First-principles data

Task: estimate the DD-PBE0 on HSE06 geometries result for Co at a substitutional site in Ge (at the measured lattice, charge 0, spin 1/2, about C3v symmetry, nucleus: Ge with 1 Co at 2.38 Å and 3 Ge at 2.44 to 2.47 Å, 2.38 Å from the atom with the most spin, mean of 3 alike) (remark: may be spin-contaminated; the isotropic part lacks core polarization).
Answer: isotropic ⁷³Ge hyperfine constant 0.76 MHz and b(⁷³Ge) (hyperfine tensor with A∥ = a + 2b) 3.33 MHz

Task: estimate the PBEsol on HSE06 geometries result for a germanium–oxygen divacancy in α-quartz GeO2 in P3121, no. 152 (charge +1, spin 1/2, about C1 symmetry, nucleus: Ge with 4 O at 1.70 to 1.92 Å, part of the defect, 4.25 Å from the atom with the most spin) (remark: the isotropic part lacks core polarization).
Answer: isotropic ⁷³Ge hyperfine constant 0.05 MHz and b(⁷³Ge) (hyperfine tensor with A∥ = a + 2b) -0.03 MHz